First-principles data

SevenNet-l3i5 (machine-learned potential) gives rhombohedral ordered Mg0.4Cd0.6S0.6Te0.4(11-20) surface (space group R3m) (film 4.3 angstroms in thickness) an E_surf of 0.22 J/m2.
DFT (PBEsol) predicts that the (11-20) surface of C40 NbSi2 (space group P6422) (6.4 Å film) has an E_surf of 2.30 J/m2.